Calculations on the (001) surface of LiLuF4 (I41/a) (10.5 Å film) with HISS+SOC yield a CBM depth below vacuum of 1.4 eV.

Calculations on a film with its surfaces parallel to the (11-20) planes of BiHgAs (ca. 8 Å thick) with HSE06 (remark: doubtful: this k-mesh is coarse for a metal) yield a CBM depth below vacuum of 3.7 eV.

With PBEsol, we obtain for a (1 0 0)-oriented surface of tetragonal PdRhBaSb2 (P4/nmm, tetragonal) (film thickness 9.4 Å) a surface energy γ of 0.8 J m⁻².

With r2SCAN, we obtain for a (11-20)-oriented surface of hexagonal CuYbSb (P6_3mc, hexagonal) (film thickness 8.9 Å) (remark: 4f levels left out) a VBM depth below vacuum of 3.6 eV.

With GAM, we obtain for Cd substituting for Pd (site 1 of 4) in CrPd9Ag2 (P4/mmm) (1 in 18) (remark: not the ground state) a near-Fermi-level density of states (DOS, window half-width ≈ 0.4 eV) of 0.995 states/eV per atom, a spin polarisation near the Fermi level of 24.36 % and a maximum site-projected spin moment of 3.322 Bohr magnetons.

With PET-OMat-S (machine-learned potential), we obtain for a (1 0 0)-oriented surface of tetragonal Sn5AuP4 (I4/mmm, tetragonal) (film thickness 7.8 Å) a surface energy γ of 0.4 J m⁻².

Calculations on substitutional W on the Ru site (W_Ru) in orthorhombic RuN2 (Pnnm, orthorhombic) (1-in-8 replacement) with r2SCAN+rVV10 yield a near-Fermi-level density of states (DOS, window half-width ≈ 0.4 eV) of 0.343 states/eV per atom.

Calculations on a neutral Ca vacancy (V_Ca) (site 2 of 2) in hexagonal PtCaAs (P-6m2, hexagonal) (36-atom supercell, elemental reference states) with PET-OMAD-S (machine-learned potential) yield a ΔEf of 3.9 eV.

Calculations on tetragonal Pd4Cr (I4/m, tetragonal) with PBEsol (remark: not the ground state) yield a net spin moment of 0.6 μ_B/atom.

With r2SCAN+SOC, we obtain for a neutral N vacancy (V_N) (site 1 of 4) in triclinic Nb5Zr3C4N4 (P1, triclinic) (32-atom supercell, elemental reference states) (remark: doubtful: it includes the strain energy of another functional's geometry) a ΔEf of 2.7 eV.

Calculations on orthorhombic In2PdCa (Cmcm, orthorhombic) with MACE-MPA-0 (machine-learned potential) (remark: without LO-TO splitting) yield a highest-frequency Γ mode without LO–TO splitting of 160 cm⁻¹.

With r2SCAN, we obtain for tetragonal Cu4La2MgSi3 (P-4m2, tetragonal) a lattice constant a of 4.190 angstrom and a unit-cell edge length c of 10.13 angstrom.

Calculations on orthorhombic ordered Cs0.5K0.25Rb0.25Mg0.5Cd0.5Sb (Fmm2, orthorhombic) with LDA (remark: doubtful: the gap is so narrow that the bands may be inverted) yield a hole effective mass mh* harmonically averaged over directions of 0.342 m_e.

Calculations on a (0 1 0)-oriented surface of monoclinic Bi2Sr2O2Te3 (C2/m, monoclinic) (film thickness 8.5 Å) with vdW-DF2 (remark: doubtful: it includes the strain energy of another functional's geometry) yield a surface energy γ of 0.5 J m⁻².

Calculations on Au2CdO4 (I41/a) with r2SCAN yield a cell volume per atom of 13 Å³/atom.

Calculations on the (110) surface of Y3PdAg2 (P4/mmm) (5.0 Å film) with optB88-vdW yield a vacuum work function of 3.3 eV.

With HSE06+D3(BJ), we obtain for a sheet of TaMo3ReS10 (Cm) (1 layer) a CBM depth below vacuum of 4.6 eV.

Calculations on substitutional Y on the La site (Y_La) in cubic La2BaO4 (Fd-3m, cubic) (1-in-8 replacement) with MACE-MPA-0 (machine-learned potential) yield a ΔE_sub of -0.1 eV.

With PBEsol, we obtain for a (11-20) film of CaZrP2 (about 9 Å thick (on the ordered crystal's own axes), with Ba for the outermost Ca) a vacuum work function of 3.2 eV.

Calculations on a neutral Zn-on-vanadium antisite defect (Zn_V) in cubic Zn7V (Fm-3m, cubic) (32 atoms per supercell) with HSE06 yield a near-Fermi-level density of states (DOS, window half-width ≈ 0.4 eV) of 0.277 states/eV per atom, a spin polarisation near the Fermi level of -17.56 % and a maximum site-projected spin moment of 2.557 Bohr magnetons.

Calculations on N substituting for C (site 2 of 2) in Hf5C3Sn2 (C2/m) (1 in 9) with HSE06 yield a near-Fermi-level density of states (DOS, window half-width ≈ 0.4 eV) of 0.254 states/eV per atom.

With DD-PBE0, we obtain for orthorhombic Pt3MgO6 (Cmmm, orthorhombic) a calculated largest gap near EF of 0.892 eV and a calculated energy gap between occupied and unoccupied states of 0.892 eV.

With LDA, we obtain for substitutional Cl on the Se site (Cl_Se) (site 2 of 7) in monoclinic GeGa4Se7 (Pc, monoclinic) (1-in-28 replacement) (remark: doubtful: it includes the strain energy of another functional's geometry) a ΔE_sub of 0.6 eV.

Calculations on substitutional S on the Se site (S_Se) in rock salt CdSe (1-in-27 replacement) with mBEEF (remark: doubtful: it includes the strain energy of another functional's geometry) yield a ΔE_sub of -0.1 eV.

With BEEF-vdW, we obtain for Sr substituting for Ca in CaTiF6 (C2/m) (1 in 4) (remark: doubtful: the cells may differ in a second way, such as a distortion that only some of them made, so their differences needn't come from the stated change) a calculated largest gap near EF of 4.832 eV and a calculated energy gap between occupied and unoccupied states of 4.832 eV.

Calculations on a (0 0 1)-oriented surface of monoclinic Pd7MgSb2As2 (C2/m, monoclinic) (film thickness 15.0 Å) with r2SCAN yield a vacuum work function of 4.8 eV.

With HSE06, we obtain for hexagonal CuAu3 (P6_3/mmc, hexagonal) (remark: doubtful: it includes the strain energy of another functional's geometry) an enthalpy of formation of 0.0 eV/atom. Measurements on CuAu3 (phase not stated) find a formation enthalpy of -16.1 kJ/mol (298 K).

Calculations on substitutional Si on the Cu site (Si_Cu) in orthorhombic Cu2GeSe3 (Imm2, orthorhombic) (1-in-10 replacement) with r2SCAN+D3(BJ)+SOC (remark: doubtful: the average over energy may be far from the value at the Fermi level itself, and can even change the other way) yield a near-Fermi-level density of states (DOS, window half-width ≈ 0.4 eV) of 0.176 states/eV per atom.

Calculations on the (100) surface of SrAg2Te2 (I4/mmm) (8.4 Å film) with LDA yield a CBM depth below vacuum of 3.6 eV.

With HSE03, we obtain for the (100) surface of YbAu2Si2 (I4/mmm) (6.4 Å film) (remark: doubtful: it includes the strain energy of another functional's geometry) a surface energy γ of 1.0 J m⁻².

Calculations on a (1 0 0)-oriented surface of orthorhombic Mo5V (Cmmm, orthorhombic) (film thickness 4.4 Å) with r2SCAN yield a vacuum work function of 4.5 eV.

Calculations on a film with its surfaces parallel to the (100) planes of PdLa3 (ca. 7 Å thick) with BEEF-vdW yield a near-Fermi-level density of states (DOS, window half-width ≈ 0.2 eV) of 1.369 states/eV per atom.